DFT results

At the DFT-PBEsol level, MgZn4S5 [R3m] shows a hole mass (harmonic mean over directions) of 0.464 m_e.